Calculated properties

Q: What does rVV10 give for triclinic C7H16F3NO3S [P-1] (at a pressure of 0.5 GPa) (remark: doubtful: the cell isn't fully relaxed)?
A: The electron band mass is 1.20 m0.

Q: What does WC give for chalcopyrite CdP2Si (under uniaxial strain of -2.4% in the [110] direction, other dimensions fixed)?
A: The electron band mass is 0.32 m0.

Task: estimate the r2SCAN-L result for tetragonal CaN4SrTi2 [P4mm] (remark: doubtful).
Answer: electron band mass 0.31 m0

Task: estimate the TASK result for chalcopyrite As2CdSi [I-42d].
Answer: electron band mass 0.11 m0

Q: What does HSE06+D3 give for triclinic C34H54S2 [P-1]?
A: The electron band mass is 4.02 m0.

Q: What does optPBE-vdW give for cubic Cl6Cs2InLi [Fm-3m]?
A: The electron band mass is 0.52 m0.

Q: What does r2SCAN+rVV10 give for orthorhombic CO2 [Cmce] (at a pressure of 1 GPa)?
A: The electron band mass is 0.72 m0.

Task: estimate the rVV10 result for monoclinic C6HI2N3O6 [C2] (remark: doubtful).
Answer: electron band mass 3.44 m0

Task: estimate the AM05 result for tetragonal C2Ca [I4/mmm] ((001) plane strained biaxially by +3%).
Answer: electron band mass 0.46 m0

Task: estimate the DFT-LDA result for LiNaAl2Se4 [I-42m].
Answer: electron band mass 0.21 m0

Q: What does optPBE-vdW give for trigonal BaHfO8V2 [P-3m1]?
A: The electron band mass is 1.24 m0.

Q: What does TASK give for monoclinic MgS3Sn [C2/c]?
A: The electron band mass is 0.41 m0.

Task: estimate the r2SCAN meta-GGA result for orthorhombic Al4Ga2P7Sc [Imm2].
Answer: electron band mass 2.55 m0

Task: estimate the HISS result for trigonal Se3Y2 [P-3m1] (under +0.75% shear between [1-100] and [0001]) (remark: doubtful).
Answer: electron band mass 0.37 m0

Q: What does r2SCAN meta-GGA give for Sr2AlNbO6 [Fm-3m] (-1.5% biaxial strain in the (001) plane)?
A: The electron band mass is 0.92 m0.

Q: What does rev-vdW-DF2 give for trigonal Mo2SeTe7W2 [P3m1]?
A: The electron band mass is 0.81 m0.